First-principles data

formula; symmetry; system; method; work function [eV]
(0001) Ca2 Co12 P7 surface; P-6; terminated by CaCo₆P₃ over CaCo₆P₄; r2SCAN; 3.97
(010) C1 Si1 Zr3 surface; Cmcm; terminated by half a layer of Si over 2 Zr; r2SCAN; 4.51
(10-11) ordered In₀.₅Ga₀.₅O surface; R-3m; terminated by half a layer of In over O; r2SCAN; 4.86
(111) Hf1 Ir1 Mg1 Rh1 surface; F-43m; terminated by half a layer of Rh over Mg; r2SCAN; 4.13
(10-10) Ge2 Ir1 Mg4 Rh1 surface; P-6m2; terminated by half a layer of Ge over Mg₂Rh; r2SCAN; 4.10
(0001) Ge3 N1 Zr5 surface; P6₃/mcm; terminated by half a layer of Zr₂N over Zr₃Ge₃; r2SCAN; 3.16
(110) Cr3 Rh1 surface; Pm-3n; terminated by half a layer of Rh over Cr; r2SCAN; 4.13
(11-20) Fe1 Lu6 Sb2 surface; P-62m; terminated by 2 Lu over FeSb₂; r2SCAN; 3.18
(100) Mn1 Pd2 Sn1 surface; Fm-3m; terminated by 2 Pd over MnSn; r2SCAN; 4.56
(001) Nb1 Pt2 Ti5 surface; P-4m2; terminated by half a layer of Ti over Ti₂Pt; r2SCAN; 3.78
YScAl4; F-43m; (110) surface, ending in YScAl2 over 2 Al; r2SCAN; 3.35
MgIn; P4/mmm; (100) surface, ending in In over Mg; r2SCAN; 4.07
Ca2Pd2Si; Fdd2; (100) surface, ending in half a plane of Si over Ca; r2SCAN; 3.35
(110) Ga12 Mn1 surface; Im-3m; terminated by half a layer of Ga over 4 Ga; r2SCAN; 4.08
(10-11) Ta₄AlC₃ MAX phase surface; -; terminated by TaAl over C; r2SCAN; 4.48
(100) Mn1 Sn3 surface; Cmce; terminated by 2 Sn over Mn; r2SCAN; 4.22
(001) Ba1 Pd1 Sn3 surface; I4mm; terminated by Pd over 2 Sn; r2SCAN; 4.64
(101) Ag1 Zr2 surface; I4/mmm; terminated by Ag over Zr; r2SCAN; 3.91
(111) O6 Re1 Sr2 Yb1 surface; Fm-3m; terminated by half a layer of Yb over SrO₃; r2SCAN; 2.33
NiPd2; I4/mmm; (101) surface, ending in half a plane of Ni over Pd; r2SCAN; 4.61
(101) Fe2 Pt3 surface; Fdd2; terminated by FePt over FePt and Pt; r2SCAN; 4.96
(103) N2 Sc1 Zr2 surface; Immm; terminated by N2 Sc1 Zr2 over N2 Sc1 Zr2; r2SCAN; 2.90
(001) Sn3 Sr5 surface; I4/mcm; terminated by 2 Sr over SrSn₂; r2SCAN; 2.86
ScAu4; I4/m; (101) surface, ending in Au over Au and Sc; r2SCAN; 4.81